DFT results

Compound  Symmetry  Case  Functional  Remark  Result
the gas-phase dissociative ionization e⁻ + TiEt → Ti + C2H5⁺ + 2 e⁻  -  -  ωB97M-V//ωB97X-D3(BJ)  not checked against measurements; a ground state's spin is unsure  thermochemical threshold Eth(0 K) 9.81 eV
β-silicon nitride  -  Hᵢ defect, μ_tot(q = 0) = 1 μB, μ_tot(q = -1) = 0 μB, q = -1 in a metastable atomic configuration  hybrid DFT (HSE06)  one charge is never the lowest (negative U)  mass-weighted structural difference ΔQ = (Σ mi ΔR_i²)^½ between charge states 0 and -1 2.89 amu^½ Å; ΔR_max between charge states 0 and -1 0.75 Å
Nb4N3  I4/mmm  Cu migration by the vacancy mechanism, on Nb's site, paired with a vacancy of Nb, rich limits set by the pure elements or spontaneous vacancies, ignoring other compounds  optB86b-vdW on r2SCAN geometries  the same calculation in r2SCAN missed its lab check; diffusion in real samples may be far faster  Nb-rich activation energy for diffusion via equilibrium vacancies 5.23 eV; N-rich activation energy for diffusion via equilibrium vacancies 3.22 eV
the aqueous equilibrium [Ti(C6H4O2)(OH)2(H2O)2] + C6H6O2 ⇌ [Ti(C6H4O2)2(H2O)2] + 2 H2O  -  ligand, in any protonation state: catecholate  r2SCAN-D4/SMD//B3LYP-D4 with no outer waters  not checked against measurements, and ωB97M-V/SMD's mean absolute error on binding constants is 8.1 log units  log K at 25 °C 3.0